{"formula": "monoclinic hafnium(IV) oxide", "sg": "No. 14", "case": "Hf-site Ir (Ir(Hf)), net magnetization 0 μB (q = +1), 1 μB (q = 0)", "xc": "HSE06 hybrid DFT", "remark": "the spin is unsure; a lower electronic state was found; from an extrapolated curve; such barriers missed their lab check, and real ones can be far lower", "classical capture barrier from the configuration-coordinate curves (electron capture at charge +1) [eV]": 2.27}